Computed values

- adlayer of acac on Pt(111), 1.29 nm² cell, acac: acetylacetonate: rev-vdW-DF2 (remark: not checked against measurements) mean formation energy per adsorbate (0.8 per nm², against CH4(g), H2O(g) and H2(g)) 4.84 eV, mean formation energy per adsorbate (1.6 per nm², against CH4(g), H2O(g) and H2(g)) 4.83 eV, mean formation energy per adsorbate (2.3 per nm², against CH4(g), H2O(g) and H2(g)) 4.85 eV, mean formation energy per adsorbate (3.1 per nm², against CH4(g), H2O(g) and H2(g)) 5.13 eV, mean formation energy per adsorbate (4.7 per nm², against CH4(g), H2O(g) and H2(g)) 5.56 eV
- adlayer of Al(CH3) on aluminum-terminated ZrAl3(110) with the D0₂₃ structure, in-plane cell area 1.47 nm²: optB88-vdW//rev-vdW-DF2 (remark: not checked against measurements) mean formation energy per adsorbate (0.7 per nm², against Al(s), CH4(g) and H2(g)) 0.10 eV, mean formation energy per adsorbate (4.1 per nm², against Al(s), CH4(g) and H2(g)) 0.01 eV, mean formation energy per adsorbate (5.4 per nm², against Al(s), CH4(g) and H2(g)) 0.01 eV, mean formation energy per adsorbate (8.2 per nm², against Al(s), CH4(g) and H2(g)) 0.11 eV, mean formation energy per adsorbate (9.5 per nm², against Al(s), CH4(g) and H2(g)) 0.25 eV, mean formation energy per adsorbate (10.2 per nm², against Al(s), CH4(g) and H2(g)) 0.33 eV
- adlayer of acac on Al-terminated Ni2Al3(10-11), 1.93 nm² cell, acac: acetylacetonate: optB88-vdW//rev-vdW-DF2 (remark: not checked against measurements; at best metastable in rev-vdW-DF2; a forced packing, past saturation) mean formation energy per adsorbate (4.1 per nm², against CH4(g), H2O(g) and H2(g)) 3.02 eV
- layer of C adatoms on the (100) surface of Rh, in-plane cell area 1.16 nm²: rev-vdW-DF2 (remark: the surface itself rearranges) mean formation energy per adsorbate (15.5 per nm², against CH4(g) and H2(g)) 1.50 eV